First-principles data

According to r²SCAN+rVV10, Mn3Si2Se6 (P-31c) has an E_f of -0.7 eV atom⁻¹.
At the r2SCAN level, Al7Cu24Si (Imm2) shows an E_f of -0.2 eV atom⁻¹.
According to HSE06, β-VTeO4 (P21/c) has an E_f of -1.8 eV atom⁻¹.
At the r²SCAN+rVV10 level, AuInSe2 (Fdd2) shows an E_f of -0.4 eV atom⁻¹.